At the r2SCAN+rVV10 level, tetragonal La4PSe3 (#139) shows an elastic constant C11 of 189 GPa, an elastic constant C12 of 21.6 GPa, an elastic constant C13 of 21.5 GPa, an elastic constant C33 of 185 GPa, an elastic constant C44 of 24.3 GPa and an elastic constant C66 of 25.0 GPa.
At the r²SCAN level, alpha-ZrBa2F8 shows an electron effective mass along b of 6.4 m₀.
According to r²SCAN, trigonal Sn2In2Sr (#164) has an elastic constant C11 of 67.2 GPa, an elastic constant C12 of 35.8 GPa, an elastic constant C13 of 21.9 GPa, an elastic constant C33 of 55.0 GPa, an elastic constant C44 of 2.2 GPa and an elastic constant C14 of -3.1 GPa.
According to r2SCAN+rVV10, orthorhombic C6H7BrClN (#29) has a magnitude of CQ(Br) of 67.1 MHz, a max. NQR freq. (Br) of 36.6 MHz, a principal EFG component Vzz at the Cl site of 35.1 ×10²¹ V/m², an asymmetry parameter η of the Cl EFG tensor of 0.10, a magnitude of CQ(Cl) of 69.3 MHz and a max. NQR freq. (Cl) of 34.7 MHz.
At the r²SCAN level, orthorhombic NiCaSi2 (#63) shows a real part of the dielectric constant at a wavelength of 633 nm of -0.55 and a dielectric loss factor ε″ at 633 nm wavelength of 9.9.
At the r2SCAN+rVV10 level, SrLaAgTe3 (Cmcm) shows an Ag 4d orbital occupancy per atom of 9.9, a VBM-referenced center of mass of the occupied Ag 4d partial DOS of -4.16 eV, a La 5d orbital occupancy per atom of 1.9, a La 4f orbital occupancy per atom of 0.2, a VBM-referenced center of mass of the occupied La 4f partial DOS of -1.14 eV and a Te 5s orbital occupancy per atom of 1.8.
At the r²SCAN level, orthorhombic Zn2AuAg5 (#55) shows a mean Bader charge on silver atoms of -0.05 e, a mean Bader charge on gold atoms of -0.56 e and a mean Bader charge on zinc atoms of 0.40 e.
At the r2SCAN+rVV10 level, monoclinic AuCsBr4 (#15) shows a cell volume per atom of 35.1 Å3/atom.
According to r2SCAN+rVV10, Bi3MnSe6 (R3) has a Bi 6s partial density of states at the Fermi level per eV per Bi atom of 0.042, a Bi 6p partial density of states at the Fermi level per eV per Bi atom of 0.053, a Mn 3d partial density of states at the Fermi level per eV per Mn atom of 0.50 and a Se 4p partial density of states at the Fermi level per eV per Se atom of 0.38.
At the r²SCAN level, tetragonal InAu12Pd3 (#123) shows a ρλ product along the least favorable axis of 15.2 ×10⁻¹⁶ Ω m².
According to r²SCAN, monoclinic GaNi4Ge3 (#8) has a DOS at EF of 0.44 per eV per atom.
According to r²SCAN, orthorhombic CuYLaSi3 (#69) has a principal EFG component Vzz at the La site of -1.40 ×10²¹ V/m², an asymmetry parameter η of the La EFG tensor of 0.43, a magnitude of CQ(La) of 6.97 MHz, a max. NQR freq. (La) of 1.47 MHz, a principal EFG component Vzz at the Y site of -1.01 ×10²¹ V/m² and an asymmetry parameter η of the Y EFG tensor of 0.96.
At the r²SCAN level, MnFe2InC (C2/m) shows a Mn 3d partial density of states at the Fermi level per eV per Mn atom of 0.49, a Fe 3d partial density of states at the Fermi level per eV per Fe atom of 0.51, an In 5s partial density of states at the Fermi level per eV per In atom of 0.017, an In 5p partial density of states at the Fermi level per eV per In atom of 0.18 and a C 2p partial density of states at the Fermi level per eV per C atom of 0.074.
According to r2SCAN+U, rhombohedral MoYbRa2O6 (#166) has a cell volume per atom of 15.1 Å3/atom.
At the r²SCAN level, Hf3VFe8 (R3m) shows a V local moment of -2.25 μ_B.
At the HSE level, Pb(XeF2)3(PF6)2 (C2/m) shows a theoretical Eg (direct) of 4.40 eV, a theoretical electronic band gap Eg with SOC included of 4.28 eV and a theoretical lowest direct energy gap with spin–orbit effects of 4.30 eV.